DFT results

| Formula | Symmetry | Method | Remark | Result |
|---|---|---|---|---|
| SrIn2As2 | P63/mmc | HSE06 | - | calculated smallest direct gap 0.17 eV; calculated band gap with SOC 0.15 eV |
| triclinic La5C2I9 | P-1, No. 2 | HSE06 | - | calculated smallest direct gap 2.00 eV; calculated band gap with SOC 1.99 eV |
| tetragonal CdNaCsS2 | I-4m2, No. 119 | HSE06 | - | calculated smallest direct gap 2.72 eV; calculated band gap with SOC 2.71 eV; ρ_calc 3.87 g/cm³; E_hull (compound itself excluded from the hull) 15 meV atom⁻¹ |
| BaC2O4·H2O | C2/m | HSE06 | - | calculated smallest direct gap 5.10 eV; calculated band gap with SOC 4.92 eV; ρ_calc 3.38 g/cm³; E_hull (compound itself excluded from the hull) 65 meV atom⁻¹ |
| orthorhombic GaHo3O6 | Cmc21, No. 36 | HSE06 | 4f levels left out | calculated smallest direct gap 5.47 eV; calculated band gap with SOC 5.33 eV |
| orthorhombic CuLaBaS3 | Pnma, No. 62 | HSE06 | - | calculated smallest direct gap 1.90 eV; calculated band gap with SOC 1.89 eV |
| monoclinic Ta2Sr3O8 | C2/c, No. 15 | HSE06 | - | calculated smallest direct gap 5.62 eV |
| NaLaP2S6 | P-31c | HSE06 | - | calculated smallest direct gap 3.62 eV |
| rhombohedral GaSc3O6 | R-3, No. 148 | r2SCAN+rVV10 | - | calculated smallest direct gap 5.07 eV |
| tetragonal SnHg2Se4 | I-4, No. 82 | HSE06 | - | calculated smallest direct gap 1.01 eV; calculated band gap with SOC 0.87 eV |
| CdC2N2H10Cl4 | P21/c | HSE06 | - | calculated smallest direct gap 4.90 eV |
| α-germanium(II) telluride | R3m, No. 160 | HSE06 | - | calculated smallest direct gap 1.07 eV |